- cubic indium arsenide (InAs) [#216], in compression along [100], other stresses relaxed: r2SCAN small-strain Young's modulus 51 GPa